Simulation summary

Crystal, System, Method, Remark, Result
"bare Si(100), with buckled dimers (p(2×2))", "one impact of a neutral 25 eV F atom, incident along the normal, on a line that passes 1.79 Å from Si at the top and 0.84 Å from Si 1.4 Å below the top, slab at 0 K, depths below the host's highest atom, negative above it", r2SCAN molecular dynamics, "one trajectory, not a mean", depth of the projectile (at 0.6 fs) -2.81 Å; depth of the projectile (at 4.4 fs) -2.18 Å; depth of the projectile (at 8.2 fs) -1.55 Å; depth of the projectile (at 12 fs) -0.92 Å; depth of the projectile (at 15.7 fs) -0.29 Å; depth of the projectile (at 19.5 fs) 0.34 Å
amorphous GeSe with one added Ag atom, "q = -1 e, Fermi level in mid-gap, arithmetic mean over the global-minimum sites of the cells", r²SCAN, not checked against measurements; a learned potential made the glass, solution energy (against bulk Ag) 0.09 eV; solution energy (against a free Ag atom) -2.78 eV
amorphous phase of In-Ga-Zn-O with 3:2:1 cation stoichiometry, "O atom (bonded to 1 In, 1 Ga and 1 Zn; to 1 In, 1 Ga and 2 Zn without the defect; 3.69 Å from the defect) at an O vacancy holding two H (charge +2; as one H on metal and a hydroxyl; the missing O was bonded to 3 In and 1 Ga; nearest metals In at 2.1 Å, In at 2.2 Å, Ga at 2.4 Å, In at 2.4 Å and Ga at 3.7 Å)", r²SCAN, such values missed their lab check; a learned potential made the glass, quadrupole coupling C_Q of ¹⁷O 4.48 MHz; field-gradient asymmetry η 0.71
amorphous In-Ga-Zn oxide (In:Ga:Zn = 2:3:1), "O atom (bonded to 2 In and 1 Ga; 3.09 Å from the defect) at interstitial H (charge +1; as a hydroxyl; nearest metals Ga at 2.5 Å, In at 2.6 Å, Ga at 2.7 Å, In at 2.9 Å and Ga at 2.9 Å)", HSE06 on r2SCAN geometries, such values missed their lab check; a learned potential made the glass, quadrupole coupling C_Q of ¹⁷O 4.62 MHz
non-crystalline InGaZnO₄ formed by cooling at 3 kelvin per picosecond, "O atom (neighbours Ga at 1.96 Å (which has 4 O), In at 2.09 Å (5 O), In at 2.17 Å (5 O), Zn at 2.25 Å (5 O); 1.8 Å from the defect) at an O vacancy (charge +2; the missing O was bonded to 2 In and 1 Ga; nearest metals In at 2.0 Å, Ga at 2.1 Å, Ga at 2.5 Å, In at 2.7 Å and Ga at 3.3 Å), spectrum broadened by 1 eV, photon energies calibrated using the experimental ZnO peak", r2SCAN with a full core hole, such values missed their lab check; a learned potential made the glass, onset of the O K-edge absorption (where the cross-section reaches 0.25 Mb) 531.91 eV; centroid of the O K-edge absorption (over 528 to 548 eV) 538.54 eV; peak energy of the O K-edge absorption (1st of 2 peaks) 533.5 eV; peak energy of the O K-edge absorption (2nd of 2 peaks) 541.3 eV
isolated slab with 8 metal-atom layers built from bulk ferroelectric Pca21 ZrO₂ in the (101) orientation, "polar axis along c, 1 HF adsorbed on each surface per 37 Å² cell", r2SCAN+rVV10, not checked against measurements, energy of the crystal that it was cut from relative to the bulk monoclinic (P21/c) phase 34.8 meV per cation
"hydroxylated monoclinic HfO2(001), with 7.6 bridging OH per nm²", "surface Hf atom (bonded to 6 O, and to Cl of the adsorbate; 1.2 Å below the adsorbate-free surface's top heavy atom) beside the adsorbed product of the step O-H* + Si2Cl6 → O-Si(SiCl3)Cl2* + HCl (SiCl3 = trichlorosilyl), coverage 0.95 per nm²", r2SCAN ΔSCF on r2SCAN+rVV10 geometries, "its lab check passed, but had no case like this; the product may have lower forms; less sure for a transition metal in a compound", core-level Hf 4f7/2 binding-energy shift (relative to the substrate's own line) 0.39 eV; initial-state part of the Hf 4f7/2 shift (relative to the substrate's own line) 0.31 eV; final-state (screening) part of the Hf 4f7/2 shift (relative to the substrate's own line) 0.08 eV
O vacancy near the SiO₂ interface on the polar faces of 4H-SiC (model 3), "1.9 Å into the amorphous SiO2 from interface 1, the Si face, (0001), of 4H-SiC against SiO2, total charge 0, reaction: Si-Si + H2 → Si-H + H-Si", RPBE + transition-state theory with a kT/h prefactor, one path at one site in one model; not checked against measurements, log10 of the zero-point-corrected reverse rate per second (at 125 °C) -14.5; log10 of the zero-point-corrected reverse rate per second (at 400 °C) -3.1